DFT results

crystal  space group  theory  remark  net magnetization [Bohr magnetons per atom]
AlMnLiF6  P321  r2SCAN+U  the magnetic order is undecided  0.19
sodium aluminum tetrafluoride  Cmcm  r2SCAN+rVV10  -  0.00